DFT results

formula & case & method & remark & result \\
\hline
amorphous indium gallium oxide with an atomic In:Ga ratio of 1:5 & O atom (bonded to 1 In and 2 Ga; 3.02 Å from the defect) at an O vacancy holding two H (charge +2; as one H on metal and a hydroxyl; the missing O was bonded to 3 Ga; nearest metals Ga at 1.8 Å, Ga at 2.1 Å, Ga at 2.1 Å, Ga at 3.1 Å and Ga at 3.6 Å) & LAK on r2SCAN geometries & such values missed their lab check; a learned potential made the glass & quadrupole coupling C_Q of ¹⁷O 5.00 MHz \\
amorphous phase of In-Ga-Zn-O with 2:3:1 cation stoichiometry & O atom (bonded to 1 In and 2 Ga at 1.81 to 2.11 Å), defect-free, quenched sample 6 & HSE06 on r2SCAN geometries & such values missed their lab check; a learned potential made the glass & quadrupole coupling C_Q of ¹⁷O 4.41 MHz \\
amorphous gallium zinc oxide with an atomic Ga:Zn ratio of 2:1 & O atom (bonded to 2 Ga and 1 Zn; to 3 Ga and 1 Zn without the defect; 2.32 Å from the defect) at an O vacancy holding one H (charge -1; as H on metal; the missing O was bonded to 3 Ga; nearest metals Ga at 1.2 Å, Ga at 1.8 Å, Ga at 2.8 Å, Ga at 2.9 Å and Zn at 3.5 Å) & r2SCAN & such values missed their lab check; a learned potential made the glass; metals trap two of the electrons & quadrupole coupling C_Q of ¹⁷O 4.83 MHz; field-gradient asymmetry η 0.60 \\
amorphous In-Zn oxide (In:Zn = 5:1) & O atom (bonded to 4 In; 3.88 Å from the defect) at an O vacancy holding two H (charge 0; as two H on metals; the missing O was bonded to 3 In; nearest metals In at 1.8 Å, In at 2.2 Å, In at 2.3 Å, In at 3.1 Å and In at 3.3 Å) & LAK on r2SCAN geometries & such values missed their lab check; a learned potential made the glass; includes a lasting rearrangement of the glass & quadrupole coupling C_Q of ¹⁷O 2.35 MHz \\
amorphous gallium zinc oxide with an atomic Ga:Zn ratio of 1:1 & O atom (bonded to 2 Ga and 1 Zn at 1.82 to 1.95 Å) (the higher in coupling of 2 such), defect-free, quenched sample 6 & HSE06 on r2SCAN geometries & such values missed their lab check; a learned potential made the glass & quadrupole coupling C_Q of ¹⁷O 6.54 MHz \\
glassy Ga$_{2}$O$_{3}$ & O atom (bonded to 3 Ga at 1.90 to 1.92 Å), defect-free, quenched sample 8 & HSE06 on r2SCAN geometries & such values missed their lab check; a learned potential made the glass & quadrupole coupling C_Q of ¹⁷O 6.23 MHz \\
amorphous indium gallium oxide with an atomic In:Ga ratio of 1:2 & O atom (bonded to 1 In and 3 Ga at 1.88 to 2.30 Å), defect-free, quenched sample 4 & r2SCAN & such values missed their lab check; a learned potential made the glass & quadrupole coupling C_Q of ¹⁷O 2.87 MHz; field-gradient asymmetry η 0.72 \\
amorphous phase of In-Ga-Zn-O with 1:4:1 cation stoichiometry & O atom (bonded to 1 In and 2 Ga; 3.48 Å from the defect) at interstitial H (charge -1; as a hydroxyl; nearest metals Ga at 2.4 Å, In at 2.7 Å, Ga at 3.0 Å, Ga at 3.3 Å and Ga at 3.4 Å) & HSE06 on r2SCAN geometries & such values missed their lab check; a learned potential made the glass; metals trap two of the electrons, and in HSE06 such forms are almost never as stable as charge +1; includes a lasting rearrangement of the glass & quadrupole coupling C_Q of ¹⁷O 6.09 MHz \\
amorphous indium zinc oxide with an atomic In:Zn ratio of 1:2 & O atom (bonded to 2 In and 2 Zn; 2.53 Å from the defect) at interstitial H (charge +1; as a hydroxyl; nearest metals Zn at 2.3 Å, In at 2.5 Å, In at 2.6 Å, In at 2.8 Å and In at 2.9 Å) & LAK on r2SCAN geometries & such values missed their lab check; a learned potential made the glass & quadrupole coupling C_Q of ¹⁷O 2.23 MHz \\
amorphous In-Ga-Zn oxide (In:Ga:Zn = 3:2:1) & O atom (bonded to 1 In and 2 Ga; to 2 In and 2 Ga without the defect; 2.54 Å from the defect) at an O vacancy (charge +2; the missing O was bonded to 1 In, 1 Ga and 2 Zn; nearest metals In at 2.2 Å, Zn at 2.3 Å, Ga at 2.5 Å, Zn at 2.6 Å and In at 3.6 Å) & LAK on r2SCAN geometries & such values missed their lab check; a learned potential made the glass; includes a lasting rearrangement of the glass & quadrupole coupling C_Q of ¹⁷O 5.96 MHz \\
amorphous gallium zinc oxide with an atomic Ga:Zn ratio of 5:1 & O atom (bonded to 2 Ga and 1 Zn at 1.87 to 1.92 Å), defect-free, quenched sample 4 & r2SCAN & such values missed their lab check; a learned potential made the glass & quadrupole coupling C_Q of ¹⁷O 5.33 MHz; field-gradient asymmetry η 0.28 \\
amorphous In-Ga-Zn oxide (In:Ga:Zn = 2:1:3) & O atom (bonded to 2 In and 1 Zn; 2.82 Å from the defect) at interstitial H (charge -1; as a hydroxyl; nearest metals Zn at 2.1 Å, Zn at 2.3 Å, Zn at 2.4 Å, In at 2.5 Å and In at 2.7 Å) & LAK on r2SCAN geometries & such values missed their lab check; a learned potential made the glass; the structure isn't a minimum in HSE06; metals trap two of the electrons, and in HSE06 such forms are almost never as stable as charge +1; includes a lasting rearrangement of the glass & quadrupole coupling C_Q of ¹⁷O 3.12 MHz \\
amorphous indium zinc oxide with an atomic In:Zn ratio of 1:3 & O atom (bonded to 1 In and 3 Zn; to 1 In and 2 Zn without the defect; 2.68 Å from the defect) at an O vacancy with one H 2.5 Å away (charge -1; as H on metal; the missing O was bonded to 1 In and 3 Zn; the metals nearest to the vacant site are Zn at 1.5 Å, Zn at 1.7 Å, In at 2.1 Å, Zn at 2.1 Å and Zn at 3.1 Å) & LAK on r2SCAN geometries & such values missed their lab check; a learned potential made the glass; it may ionize in a larger cell; metals trap two of the electrons, and in HSE06 such forms are almost never as stable as charge +1; the sign means little, as η is near 1 & quadrupole coupling C_Q of ¹⁷O 3.11 MHz \\
amorphous indium gallium oxide with an atomic In:Ga ratio of 2:1 & O atom (bonded to 3 In and 1 Ga; 3.12 Å from the defect) at interstitial H (charge -1; as H on metal; nearest metals In at 1.8 Å, In at 1.9 Å, In at 2.9 Å, In at 3.0 Å and Ga at 3.7 Å) & HSE06 on r2SCAN geometries & such values missed their lab check; a learned potential made the glass; usually not the lowest form at this charge & quadrupole coupling C_Q of ¹⁷O -2.83 MHz \\
amorphous gallium zinc oxide with an atomic Ga:Zn ratio of 1:5 & O atom (bonded to 4 Zn; 3.53 Å from the defect) at an O vacancy holding two H (charge +2; as one H on metal and a hydroxyl; the missing O was bonded to 1 Ga and 3 Zn; nearest metals Ga at 1.8 Å, Zn at 1.9 Å, Zn at 2.5 Å, Ga at 3.2 Å and Zn at 3.2 Å) & LAK on r2SCAN geometries & such values missed their lab check; a learned potential made the glass & quadrupole coupling C_Q of ¹⁷O 2.14 MHz \\
amorphous gallium zinc oxide with an atomic Ga:Zn ratio of 1:2 & O atom (bonded to 2 Ga and 1 Zn; 2.82 Å from the defect) at an O vacancy with one H 2.8 Å away (charge -1; as H on metal; the missing O was bonded to 3 Ga; the metals nearest to the vacant site are Ga at 1.5 Å, Ga at 1.6 Å, Ga at 2.5 Å, Zn at 3.3 Å and Zn at 3.7 Å) & LAK on r2SCAN geometries & such values missed their lab check; a learned potential made the glass; metals trap two of the electrons, and in HSE06 such forms are almost never as stable as charge +1 & quadrupole coupling C_Q of ¹⁷O 4.93 MHz \\
amorphous indium zinc oxide with an atomic In:Zn ratio of 2:1 & O atom (of a hydroxyl; neighbours Zn at 2.08 Å (which has 5 O), In at 2.17 Å (6 O), In at 2.32 Å (6 O); H at 0.981 Å; 0.98 Å from the defect) at interstitial H (charge -1; as a hydroxyl; nearest metals In at 2.2 Å, In at 2.5 Å, Zn at 2.5 Å, In at 2.9 Å and Zn at 3.2 Å) & HSE06 on r2SCAN geometries & such values missed their lab check; a learned potential made the glass; it may ionize in a larger cell; metals trap two of the electrons, and in HSE06 such forms are almost never as stable as charge +1 & quadrupole coupling C_Q of ¹⁷O -5.88 MHz; field-gradient asymmetry η 0.56 \\
amorphous InGaZnO$_{4}$ quenched at 270 K/ps & O atom (bonded to 2 Ga and 1 Zn; 2.48 Å from the defect) at an O vacancy with one H 2.1 Å away (charge -1; as H on metal; the missing O was bonded to 1 Ga and 3 Zn; the metals nearest to the vacant site are Ga at 1.7 Å, Zn at 1.8 Å, Zn at 2.0 Å, Zn at 2.6 Å and Zn at 2.7 Å) & r2SCAN & such values missed their lab check; a learned potential made the glass; it may ionize in a larger cell; metals trap two of the electrons, and in HSE06 such forms are almost never as stable as charge +1; includes a lasting rearrangement of the glass & quadrupole coupling C_Q of ¹⁷O 5.43 MHz; field-gradient asymmetry η 0.59 \\